DFT (r2SCAN) gives Ti transport along the coincidence interface of Cu(111) with β-Si$_3$N$_4$(0001) (9:1 coincidence cell, rotation angle 0°, Si$_3$N$_4$ strained by -0.3% and -0.3%) (remark: this method missed its lab check; an idealized interface; may depend on the cell's width) a migration barrier of the Ti interstitial or interstitialcy (along [-101]) of 1.55 eV and a migration barrier of the Ti interstitial or interstitialcy (along [1-21]) of 1.55 eV.